First-principles data

Q: What does r2SCAN + SOC + Boltzmann transport with a constant mean free path give for PtCd in P4/mmm (r2SCAN structure) (remark: not checked against measurements)?
A: The three-axis-averaged transverse orbital Δρ/ρ(0) at Bℓ = 100 T nm (ℓ the mean free path) is 0.41 %, the three-axis-averaged transverse orbital Δρ/ρ(0) at Bℓ = 1000 T nm (ℓ the mean free path) is 17 %, the orbital Δρ∥/ρ0 averaged over three axes at Bℓ = 100 T·nm is 0.061 % and the orbital Δρ∥/ρ0 averaged over three axes at Bℓ = 1000 T·nm is 1.7 %.